First-principles data

- Ti2NBr [P-6m2], (11-20) surface, 9.3 Å film: MACE-MPA-0 (machine-learned potential) surface energy γ 0.39 J/m²
- Ga5AsSb4 [No. 8], (010) surface plane, 6.4 Å film: DFT-LDA (remark: doubtful: it includes the strain energy of another functional's geometry) surface energy γ 0.70 J/m²
- CsCl-type IrAl, (110) surface plane, 6.3 Å film: GGA-PBE (remark: doubtful: it includes the strain energy of another functional's geometry) surface energy γ 1.93 J/m²
- dhcp Cu, (0001) surface plane, 18.7 Å film: PBEsol+D3(BJ) (remark: doubtful: the k-mesh, or the interpolation on it, may be too coarse) surface energy γ 2.66 J/m²; vs experiment: Cu (Fm-3m): mean surface energy 1.725 J/m²
- HfTiO4 [No. 13], (001) surface plane, 10.1 Å film: GGA-PBE (remark: doubtful: it includes the strain energy of another functional's geometry) surface energy γ 1.00 J/m²
- CsRb3 [Fm-3m], (110) surface, 4.0 Å film: PET-OMAD-S (machine-learned potential) surface energy γ 0.07 J/m²
- WMo2 [No. 164], (0001) surface plane, 13.6 Å film: EAM (force field) surface energy γ 2.89 J/m²
- BN [F-43m], (110) surface, 11.5 Å film: r²SCAN surface energy γ 2.98 J/m²
- InGaAlP3 [No. 156], (11-20) surface plane, 8.0 Å film: PET-OMAD-S+D3(BJ) (machine-learned potential) surface energy γ 1.08 J/m²
- Sc3Al2N5 [No. 12], (110) surface plane, 11.6 Å film: GGA-PBE (remark: doubtful: it includes the strain energy of another functional's geometry) surface energy γ 2.65 J/m²
- ZrNiSi2 [No. 31], (010) surface plane, 5.7 Å film: MACE-MPA-0 (machine-learned potential) surface energy γ 1.93 J/m²
- B20 NiSi, (001) surface plane, 11.2 Å film: MACE-MPA-0 (machine-learned potential) surface energy γ 1.24 J/m²
- Nb2AsP [No. 44], (010) surface plane, 8.5 Å film: r²SCAN (remark: doubtful: it includes the strain energy of another functional's geometry) surface energy γ 2.67 J/m²
- HfO2 [No. 61], (001) surface plane, 5.0 Å film: SevenNet-l3i5 (machine-learned potential) surface energy γ 1.46 J/m²
- 3R-CuRhO2, (11-20) surface plane, 7.7 Å film: PW91 (remark: doubtful: it includes the strain energy of another functional's geometry) surface energy γ 1.41 J/m²
- Ca2CuO3 [No. 71], (001) surface plane, 6.0 Å film: DFT-LDA surface energy γ 1.12 J/m²
- SnO2 [No. 154], (0001) surface plane, 10.6 Å film: GGA-PBE surface energy γ 0.47 J/m²
- Ti2RuCu [No. 123], (110) surface plane, 4.3 Å film: GGA-PBEsol surface energy γ 2.09 J/m²
- ScCoSn [No. 69], (110) surface plane, 6.8 Å film: SevenNet-0 (machine-learned potential) surface energy γ 1.04 J/m²
- ScInN2 [No. 166], (11-20) surface plane, 4.9 Å film: GGA-PBEsol (remark: doubtful: it includes the strain energy of another functional's geometry) surface energy γ 2.35 J/m²
- ZrTiSi2 [No. 26], (010) surface plane, 15.4 Å film: PET-OMat-S (machine-learned potential) surface energy γ 2.14 J/m²
- Cs2O [R-3m], (11-20) surface, 6.4 Å film: DFT-LDA (remark: doubtful: it includes the strain energy of another functional's geometry) surface energy γ 0.25 J/m²
- HfMoAs4 [Cm], (010) surface, 10.1 Å film: GGA-PBE (remark: doubtful: it includes the strain energy of another functional's geometry) surface energy γ 1.39 J/m²
- TiMoN [I-4m2], (100) surface, 8.5 Å film: GGA-PBE surface energy γ 1.78 J/m²
- GaAlN2 [P3m1], (11-20) surface, 4.7 Å film: GGA-PBEsol surface energy γ 2.21 J/m²
- Pb4SnSeTe4 [R3m], (11-20) surface, 6.9 Å film: PET-OMAD-S (machine-learned potential) surface energy γ 0.49 J/m²
- zincblende GaN, (110) surface plane, 11.2 Å film: GGA-PBE surface energy γ 1.70 J/m²
- WP2 [C2/m], (100) surface, 14.8 Å film: GGA-PBEsol surface energy γ 1.79 J/m²
- CoCuSi2 [No. 31], (010) surface plane, 10.3 Å film: GGA-PBEsol surface energy γ 2.03 J/m²
- HfN [P63/mmc], (10-10) surface, 10.8 Å film: SevenNet-l3i5 (machine-learned potential) surface energy γ 1.92 J/m²
- cinnabar HgTe [P3121], (10-10) surface, 5.5 Å film: PET-OMAD-S (machine-learned potential) surface energy γ 0.36 J/m²
- W2MoGe2Si4 [Fmm2], (100) surface, 9.2 Å film: GGA-PBEsol surface energy γ 2.30 J/m²